Computed values

Lu2Mo2C3 (C2/m), +1.5% biaxial strain in the (001) plane, other dimensions held
functional: r2SCAN
reflectance at 589 nm: 44.36 %
refractive index at 589 nm: 3.231
extinction coefficient at 589 nm: 2.308
refractive index at 193 nm: 2.034
extinction coefficient at 193 nm: 2.047

Au3InSb2 (Cmcm, #63), under uniaxial strain of -1% in the [100] direction
functional: r2SCAN
reflectance at 589 nm: 78.95 %
refractive index at 589 nm: 1.784
extinction coefficient at 589 nm: 5.114
refractive index at 193 nm: 1.007
extinction coefficient at 193 nm: 1.837

HfNbPb2Se6 (P4/mmm, #123)
functional: PBEsol
reflectance at 589 nm: 47.87 %
refractive index at 589 nm: 2.942
extinction coefficient at 589 nm: 2.653
refractive index at 193 nm: 1.384
extinction coefficient at 193 nm: 1.623

Ni5Al6 (Immm)
functional: MS1
reflectance at 589 nm: 41.87 %
refractive index at 589 nm: 2.554
extinction coefficient at 589 nm: 2.223
refractive index at 193 nm: 1.522
extinction coefficient at 193 nm: 2.432

CaMgGe (P-62m), +1.6% uniaxial strain along [0001]
functional: PBEsol
reflectance at 589 nm: 60.46 %
refractive index at 589 nm: 4.227
extinction coefficient at 589 nm: 3.930
refractive index at 193 nm: 0.776
extinction coefficient at 193 nm: 1.795

Ni5AlAs (P4/mmm)
functional: PBEsol
reflectance at 589 nm: 65.52 %
refractive index at 589 nm: 2.251
extinction coefficient at 589 nm: 3.942
refractive index at 193 nm: 1.598
extinction coefficient at 193 nm: 2.017

PbSnTe4Zn2 (P3m1, #156)
functional: HSE12
reflectance at 589 nm: 25.13 %
refractive index at 589 nm: 2.979
extinction coefficient at 589 nm: 0.289
refractive index at 193 nm: 1.270
extinction coefficient at 193 nm: 2.193

ScAgGa (P-6m2)
functional: revTPSS
reflectance at 589 nm: 51.32 %
refractive index at 589 nm: 2.110
extinction coefficient at 589 nm: 2.768
refractive index at 193 nm: 1.224
extinction coefficient at 193 nm: 2.145

CoGe2Ni3 (P4mm, #99)
functional: r2SCAN
reflectance at 589 nm: 54.39 %
refractive index at 589 nm: 3.386
extinction coefficient at 589 nm: 3.234
refractive index at 193 nm: 1.412
extinction coefficient at 193 nm: 2.110

ordered Sn0.75Ge0.25Te (P2/c, #13), under uniaxial strain of +3% in the [001] direction
functional: PBEsol
reflectance at 589 nm: 76.40 %
refractive index at 589 nm: 2.807
extinction coefficient at 589 nm: 5.751
refractive index at 193 nm: 1.423
extinction coefficient at 193 nm: 2.172

Al5P2As3 (I-4m2), at 4 GPa
functional: RS-DDH
reflectance at 589 nm: 23.69 %
refractive index at 589 nm: 2.896
extinction coefficient at 589 nm: 0.000
refractive index at 193 nm: 2.161
extinction coefficient at 193 nm: 3.140

AlGaIn2S4 (P1, #1)
functional: PBEsol
reflectance at 589 nm: 32.84 %
refractive index at 589 nm: 3.500
extinction coefficient at 589 nm: 0.771
refractive index at 193 nm: 1.660
extinction coefficient at 193 nm: 1.916

Au3Sn (I4/mmm, #139)
functional: PBEsol
reflectance at 589 nm: 76.94 %
refractive index at 589 nm: 2.000
extinction coefficient at 589 nm: 5.069
extinction coefficient at 193 nm: 1.919
lowest optical phonon at the zone centre (negative if imaginary): 67.42 cm⁻¹

MgLa2CrO6 (R-3), +1.6% biaxial strain in the (0001) plane, other dimensions held
functional: r2SCAN
reflectance at 589 nm: 14.87 %
refractive index at 589 nm: 2.219
extinction coefficient at 589 nm: 0.256
refractive index at 193 nm: 2.247
extinction coefficient at 193 nm: 1.153

AlIn2P3 (C2/m, #12), +2.25% isotropic strain within the (001) plane
functional: r2SCAN
reflectance at 589 nm: 51.19 %
refractive index at 589 nm: 4.004
extinction coefficient at 589 nm: 2.787
refractive index at 193 nm: 1.081
extinction coefficient at 193 nm: 2.455

AgAl (P6/mmm), on the lattice of AgIn
functional: PBEsol
reflectance at 589 nm: 82.04 %
refractive index at 589 nm: 1.319
extinction coefficient at 589 nm: 4.898
refractive index at 193 nm: 0.711
extinction coefficient at 193 nm: 1.380

Ru6CoRh (Pm-3)
functional: r2SCAN
reflectance at 589 nm: 75.67 %
refractive index at 589 nm: 2.373
extinction coefficient at 589 nm: 5.256
refractive index at 193 nm: 0.729
extinction coefficient at 193 nm: 2.509

CaCu2Se4 (I41/a), at 1 GPa
functional: PBEsol
reflectance at 589 nm: 52.02 %
refractive index at 589 nm: 1.756
extinction coefficient at 589 nm: 2.655
refractive index at 193 nm: 1.681
extinction coefficient at 193 nm: 1.579

Cu6InSn (P-6m2)
functional: r2SCAN
reflectance at 589 nm: 57.14 %
refractive index at 589 nm: 2.430
extinction coefficient at 589 nm: 3.303
refractive index at 193 nm: 1.176
extinction coefficient at 193 nm: 1.970

AlCuF6Rb (P312, #149)
functional: r2SCAN
reflectance at 589 nm: 2.900 %
refractive index at 589 nm: 1.410
extinction coefficient at 589 nm: 0.018
refractive index at 193 nm: 1.356
extinction coefficient at 193 nm: 0.013

AuRuTi4 (P4/mmm, #123), uniaxial strain ∥ [001]: +3.6%, transverse dimensions constant
functional: PBEsol
reflectance at 589 nm: 60.80 %
refractive index at 589 nm: 3.620
extinction coefficient at 589 nm: 3.949
refractive index at 193 nm: 1.107
extinction coefficient at 193 nm: 2.353

AgNiS2 (P63/mmc, #194)
functional: PBEsol
reflectance at 589 nm: 50.17 %
refractive index at 589 nm: 2.764
extinction coefficient at 589 nm: 2.832
refractive index at 193 nm: 1.510
extinction coefficient at 193 nm: 0.968

HfIn5Rh (P4/mmm, #123), external pressure of 2 GPa
functional: LDA
reflectance at 589 nm: 55.62 %
refractive index at 589 nm: 3.264
extinction coefficient at 589 nm: 3.352
refractive index at 193 nm: 0.784
extinction coefficient at 193 nm: 2.397

Ga5Ni2RhRu2 (R-3m, #166), under uniaxial strain of +1% in the [0001] direction
functional: r2SCAN
reflectance at 589 nm: 48.44 %
refractive index at 589 nm: 2.710
extinction coefficient at 589 nm: 2.694
refractive index at 193 nm: 2.492
extinction coefficient at 193 nm: 2.197

C3Ge5 (P-4m2, #115)
functional: r2SCAN
reflectance at 589 nm: 28.93 %
refractive index at 589 nm: 2.733
extinction coefficient at 589 nm: 1.203
refractive index at 193 nm: 1.474
extinction coefficient at 193 nm: 2.861

GaMn2NRu (P4/mmm, #123)
functional: r2SCAN
reflectance at 589 nm: 45.42 %
refractive index at 589 nm: 3.275
extinction coefficient at 589 nm: 2.393
refractive index at 193 nm: 1.549
extinction coefficient at 193 nm: 2.370

BaLaN5Ti2 (P4/mmm, #123), under uniaxial strain of +0.5% in the [001] direction
functional: PBEsol
reflectance at 589 nm: 28.63 %
refractive index at 589 nm: 2.937
extinction coefficient at 589 nm: 0.981
refractive index at 193 nm: 2.016
extinction coefficient at 193 nm: 1.217

MoSi2V5 (P-4m2, #115)
functional: r2SCAN
reflectance at 589 nm: 59.39 %
refractive index at 589 nm: 4.167
extinction coefficient at 589 nm: 3.787
refractive index at 193 nm: 1.689
extinction coefficient at 193 nm: 2.278

full-Heusler Co2GeMn, -1.6% isotropic strain within the (001) plane
functional: PBEsol
reflectance at 589 nm: 58.46 %
refractive index at 589 nm: 4.702
extinction coefficient at 589 nm: 3.573
refractive index at 193 nm: 1.892
extinction coefficient at 193 nm: 1.799

Mo7W5 (P2/m, #10)
functional: r2SCAN
reflectance at 589 nm: 58.98 %
refractive index at 193 nm: 1.177

HfO10V2W (P4, #75), external pressure of 10 GPa
functional: r2SCAN
remark: doubtful: two programs disagree under PBEsol
reflectance at 589 nm: 21.43 %
extinction coefficient at 193 nm: 1.083

Al4Cr3V (P4/mmm, #123)
functional: PBEsol
reflectance at 589 nm: 52.11 %
refractive index at 589 nm: 3.109
extinction coefficient at 589 nm: 3.014
refractive index at 193 nm: 2.871
extinction coefficient at 193 nm: 2.157